[r2SCAN] NdNi4In (space group F-43m): average volume per atom = 15 Å^3/atom
[r2SCAN] Al6La (space group No. 136): average volume per atom = 20 Å^3/atom